Simulation summary

Crystal; Symmetry; Method; Mean atomic volume [Å³ per atom]
Al2 Co1 Ga1; P42/mnm, tetragonal; GGA-PBE; 15.5
Ba1 Cu4 La1 O8; I-4, tetragonal; r²SCAN; 12.6